Calculated properties

At the DFT-r2SCAN level, layered hexagonal GaN, held flat (-2% biaxial strain relative to the wurtzite phase's (0001) plane) (remark: not checked against measurements) shows a total energy relative to the wurtzite-structure film of 683.9 meV per formula unit.

At the harmonic transition-state theory on rev-vdW-DF2 level, the CH2CHCHCH* + O* → CH2CHCHC* + OH* step on the (10-11) surface of Ru (remark: this method missed its lab check on barriers) shows a common logarithm of the rate constant of the forward reaction in s⁻¹ per site, at 200 °C and unit coverages of 2.2, a common logarithm of the rate constant of the forward reaction in s⁻¹ per site, at 300 °C and unit coverages of 4.2, a common logarithm of the rate constant of the forward reaction in s⁻¹ per site, at 400 °C and unit coverages of 5.5 and a log₁₀(k_−1/s⁻¹), reverse step, per site with θ = 1 for each reacting adsorbate, T = 300 °C of 3.3.

According to harmonic transition-state theory on r²SCAN+rVV10//rev-vdW-DF2, the reaction Al(C2H5)3* → Al(C2H5)2* + C2H5* on Al-terminated θ-CuAl2(001) (remark: the same calculation in rev-vdW-DF2 missed its lab check on barriers; the saddle has no imaginary mode on a rigid slab) has a log₁₀ of the forward rate constant kf (s⁻¹) at 200 °C of 10.9, a log₁₀ of the forward rate constant kf (s⁻¹) at 300 °C of 11.1, a log₁₀ of the forward rate constant kf (s⁻¹) at 400 °C of 11.1, a log₁₀(k_−1/s⁻¹), reverse step, per site with θ = 1 for each reacting adsorbate, T = 300 °C of 9.4 and a base-10 logarithm of the reactive sticking coefficient at 300 °C of 0.0.

At the transition-state theory on HSE06-D3(BJ)//r²SCAN+rVV10 level, the reaction N-H* + Ru(tmm)(CO)3 → N-Ru(CO)3(tmm·H)* (Ru(tmm)(CO)3 = tricarbonyl(trimethylenemethane)ruthenium) at a full inhibitor layer of benzoic acid (bound by PhCOOH + NH2* → C7H5O2* + NH3; 4.3 per nm²), less one molecule per cell, on a-Si3N4 slab terminated by NH2 (4.3 nm⁻²) and NH (4.3 nm⁻²) (supercell area 1.16 nm², p_gas = 10 Pa) (remark: not checked against measurements; from a constrained structure, not a true saddle; its edge-sharing tetrahedra may be unusually reactive; one patch of a glass that a learned potential made; the slab has a lower form; the true top may be higher; with estimated vibrations) shows a log10(k/s⁻¹) from the adsorbed state at 250 °C of -15.9.

According to r²SCAN+rVV10, the reaction Mo(MeCp)(CO)2(NO) → Mo(MeCp)(CO)2* + NO* (Mo(MeCp)(CO)2(NO) = dicarbonyl(methylcyclopentadienyl)(nitrosyl)molybdenum) on bare (111) face of platinum (1.07 nm² surface unit cell) (remark: its electronic state is in doubt) has a Bader atomic charge of the Pt atom taking part in the reaction, at the transition state of 0.20 e, a Bader atomic charge of the Mo atom taking part in the reaction, at the transition state of 1.46 e and a Bader atomic charge of the N atom taking part in the reaction, at the transition state of 0.17 e.

According to RPBE on r²SCAN+rVV10 geometries, one Na atom on free-standing monolayer h-BN with a six-atom hole (one ring) whose 6 rim atoms each carry one H (remark: the same calculation in r2SCAN+rVV10 missed its lab check) has an adsorption energy at the most stable site, relative to the isolated atom (positive = bound) of -0.01 eV, an energy of the transition state for crossing the sheet, with the free atom as zero of 1.12 eV, an energy of the most strongly bound site measured from the adatom state on the pristine sheet of -0.01 eV and a relative energy of the pass-through transition state (zero: adatom on pristine sheet) of 1.10 eV.

At the r²SCAN-D4/SMD//B3LYP-D4 with no outer waters level, the aqueous equilibrium [Ag(H2O)5]⁺ + C2H3O2⁻ ⇌ [Ag(C2H3O2)(H2O)2] + 3 H2O (ligand, in any protonation state: acetate) (remark: the same calculation in ωB97M-V/SMD missed its lab check; the method's mean absolute error on like measurements is 8.8 log units; a structure keeps a stray imaginary mode) shows a log₁₀ K_bind (25 °C) of 6.2.

At the ωB97M-V without VV10//ωB97X-D3(BJ) level, gaseous XeF4 (name: xenon tetrafluoride) shows a dipole moment of 0.00 D.